First-principles data

When SnAlPtIrHf2Li2 in I2_12_12_1 is calculated with r²SCAN, the E_f is -0.9 eV atom⁻¹.